## reaction Ir(EtCp)(cod)* → Ir(cod)* + (EtCp)* on Ir(211) precovered with 1.1 (EtCp) per nm², 1.82 nm² cell, cod: 1,5-cyclooctadiene
rev-vdW-DF2 results
remark: this method missed its lab check on clean surfaces' barriers; the layer rearranges into a higher form than its reference, and a lower one may exist; an adsorbate's ring lies on the surface, and has nearly left its metal; the barrier may be far too high, as the path may not begin at the reactant's lowest pose; the search may have missed a lower arrangement of the layer; the path may rise further; only an estimate, as no saddle converged
activation barrier from the adsorbed reactant: 3.20 eV